First-principles data

Within optB88-vdW on rev-vdW-DF2 geometries, an ordered monolayer of the carboxylic acid C7H6O2 (R-COOH → RCOO* + ½ H2, R = phenyl) on (111) face of bare copper (packing density 3.64 molecules/nm², 1 per supercell) (remark: not checked against measurements; noisy by about 0.05 eV) is found to have a bare-surface work function Φ_0 of 5.08 eV.